- Ag3Cu2 (P4/mmm), (101) facet, 11.1 Å thick layer: hybrid DFT (HSE06) (remark: doubtful: it includes the strain energy of another functional's geometry) surface energy 1.1 J/m²
- CdMgS2 (Pmmn), (010) facet, 7.9 Å thick layer: PET-OMat-S (machine-learned potential) surface energy 0.3 J/m²
- Mo6Nb (R-3), (10-10) facet, 10.2 Å thick layer: hybrid DFT (HSE06) (remark: doubtful: it includes the strain energy of another functional's geometry) surface energy 3.3 J/m²
- RbO3 (P21/c), (001) surface, 3.7 Å film: DFT (r2SCAN) (remark: doubtful: it includes the strain energy of another functional's geometry) surface energy 0.2 J/m²
- Ba2CaSr (P4mm), (110) facet, 6.8 Å thick layer: PET-OMat-S (machine-learned potential) surface energy 0.2 J/m²
- Ga2NTi3 (P4132), (001) facet, 5.1 Å thick layer: hybrid DFT (HSE06) (remark: doubtful: it includes the strain energy of another functional's geometry) surface energy 2.2 J/m²
- In2Sn7 (P-31m), (10-10) surface, 4.9 Å film: MACE-MPA-0 (machine-learned potential) (remark: doubtful: the cells may differ in a second way, such as a distortion that only some of them made, so their differences needn't come from the stated change) surface energy 0.3 J/m²
- AgCo (P3m1), (11-20) facet, 5.4 Å thick layer: DFT (PBEsol) surface energy 1.5 J/m²
- Nb6PdW (I4/mmm), (100) facet, 6.9 Å thick layer: hybrid DFT (HSE06) (remark: doubtful: it includes the strain energy of another functional's geometry) surface energy 2.6 J/m²
- NbSbTi (P4/nmm), (001) facet, 17.6 Å thick layer: PET-OMat-S (machine-learned potential) surface energy 2.4 J/m²
- V2CrMn (Fm-3m), (110) surface, 4.0 Å film: DFT (r2SCAN) surface energy 3.3 J/m²
- N2PU2 (P-3m1), (10-11) facet, 5.8 Å thick layer: SevenNet-0 (machine-learned potential) surface energy 1.7 J/m²
- AlY3 (Pm-3m), (111) facet, 8.2 Å thick layer: DFT (LDA) (remark: doubtful: it includes the strain energy of another functional's geometry) surface energy 1.2 J/m²
- InMg2Rh3 (Cmmm), (010) facet, 13.2 Å thick layer: PET-OMat-S (machine-learned potential) surface energy 1.5 J/m²
- AsCdPPb (Cc), (010) facet, 8.6 Å thick layer: WC (remark: doubtful: it includes the strain energy of another functional's geometry) surface energy 0.6 J/m²
- delta-O12Y4Zr3, (0001) facet, 8.8 Å thick layer: DFT (LDA) (remark: doubtful: it includes the strain energy of another functional's geometry) surface energy 1.1 J/m²
- CuTa2O6 (P-1), (001) surface, 11.9 Å film: hybrid DFT (HSE06) (remark: not the ground state) surface energy 1.3 J/m²
- Al4NiSc2Si2 (I4/mmm), (001) facet, 9.3 Å thick layer: SevenNet-0 (machine-learned potential) surface energy 1.1 J/m²
- NSeTi3 (Cmcm), (110) facet, 9.2 Å thick layer: mBEEF (remark: doubtful: it includes the strain energy of another functional's geometry) surface energy 1.5 J/m²
- Ni2Sc2Si (C2/c), (010) facet, 10.0 Å thick layer: AM05 (remark: doubtful: it includes the strain energy of another functional's geometry) surface energy 2.0 J/m²
- CuMoZr2 (P4/mmm), (110) facet, 7.1 Å thick layer: DFT (r2SCAN) surface energy 2.0 J/m²
- chromium (Im-3m), (311) facet, 11.5 Å thick layer: hybrid DFT (HSE06) (remark: doubtful: it includes the strain energy of another functional's geometry) surface energy 4.1 J/m² [measured: Cr (bcc, Im-3m): mean surface energy 2.2 J/m²]
- Cu4Mg5Pd (P4/mmm), (110) facet, 6.6 Å thick layer: DFT (PBEsol) surface energy 1.1 J/m²
- AgPt5Zn6 (Cmmm), (010) facet, 18.0 Å thick layer: r2SCAN+SOC (remark: doubtful: it includes the strain energy of another functional's geometry) surface energy 1.7 J/m²